- Li2ZnGeTe4 [I-42m]: PBEsol bulk modulus 31 GPa
- Hf2TiRu3Fe3Sn3 [Imm2]: PBEsol bulk modulus 209 GPa
- YIn2Al [P4/mmm]: HSE06 bulk modulus 64 GPa
- Al5PSb4 [R3m]: PET-OMAD-S (machine-learned potential) bulk modulus 55 GPa
- MoNiAs [P-62m]: PBEsol bulk modulus 232 GPa
- Y3Sc3RhSi2 [P-62m]: PET-MAD-S 1.6 (machine-learned potential) bulk modulus 73 GPa
- Ga3Al2PAs4 [R3m]: GFN1-xTB (tight binding) bulk modulus 63 GPa
- As4Se3SBr4 [Cm]: PET-OMat-S+D3(BJ) (machine-learned potential) bulk modulus 22 GPa
- BaBi2S4 [Cmcm]: PBEsol bulk modulus 59 GPa
- Hg3Zn3Se4Te2 [Cm]: PBEsol bulk modulus 52 GPa
- SrSnV2O8 [P-3m1]: PET-OMat-S (machine-learned potential) bulk modulus 69 GPa
- SrPtAl2Si [I4mm]: PET-OMAD-S (machine-learned potential) bulk modulus 85 GPa
- BaHN [I4mm]: PBEsol bulk modulus 51 GPa
- TiRuFeGe [F-43m]: PBEsol bulk modulus 240 GPa
- Cs2RbRhF6 [R-3]: r2SCAN (remark: doubtful) bulk modulus 39 GPa
- BeGeSb2 [I-42d]: PBEsol bulk modulus 58 GPa
- Zr2CoNi [P21/m]: PBEsol bulk modulus 154 GPa
- NaLiH2S2 [C2]: PET-OMAD-S (machine-learned potential) bulk modulus 18 GPa
- Mg2HgZn3Te6 [P3m1]: PBEsol bulk modulus 43 GPa
- Mg3RuNi2In3 [P-62m]: PBEsol bulk modulus 88 GPa
- GaAlNP [P-4m2]: PBEsol bulk modulus 122 GPa
- AlB4N3P2 [Cm]: r2SCAN bulk modulus 183 GPa
- KAgO2 [C2/m]: PBEsol+D3 (remark: doubtful: it relaxed to a cell whose proportions differ from the given one's by over 8%) bulk modulus 52 GPa
- Ca2Sn2AsP [P4mm]: PET-MAD-S 1.6 (machine-learned potential) bulk modulus 46 GPa
- Cd3Be2SeTe4 [I-4m2]: PET-OMat-S+D3(BJ) (machine-learned potential) bulk modulus 49 GPa
- HfIr2In [I4/mmm]: PBEsol bulk modulus 223 GPa
- BaZn2Ni [R3m]: PBEsol bulk modulus 54 GPa
- NdTeSe2O [P4/nmm]: SevenNet-l3i5 (machine-learned potential) bulk modulus 59 GPa
- MgPb2S2Se [Immm]: PET-OMat-S (machine-learned potential) bulk modulus 53 GPa
- GaIn4N5 [Imm2]: PET-OMat-S+D3(BJ) (machine-learned potential) bulk modulus 133 GPa
- Nb4Pt [R-3m]: PET-OMat-S (machine-learned potential) bulk modulus 187 GPa
- TiCoNiAl [F-43m]: PET-OMat-S (machine-learned potential) bulk modulus 165 GPa